{"formula": "MgLaYAg", "sg": "#99", "xc": "r²SCAN", "ΔEf [eV per atom]": -0.21}
{"formula": "Co2Au10In3Sn", "sg": "#8", "xc": "r²SCAN", "remark": "doubtful", "ΔEf [eV per atom]": -0.03}